We ran PBE+rVV10L on TaWMo2Si8 in Cmm2 (at 1.5 GPa) and found that its density of states within about 0.4 eV of the Fermi level is 0.239 states/eV per atom.